Computed values

Formula & System & Theory & Remark & C 1s CLS relative to the free SiH2(NEt2)2 molecule, C bound to 2 H, N and C [eV] \\
\hline
clean m-HfO$_{2}$($\bar{1}$11) & C atom (in C4H10N; bonded to 2 H, N and C; one of 2 alike) of the adsorbed product of the step SiH2(NEt2)2 → SiH2(NEt2)* + NEt2*, coverage 0.76 per nm² & HSE06 ΔSCF on r2SCAN+rVV10 geometries & not checked against measurements; the product may have lower forms & -1.35 \\